1. monoclinic Ni₃GeS₅ (P2₁/m): r²SCAN+rVV10 magnetic moment per atom 0.06 μ_B/atom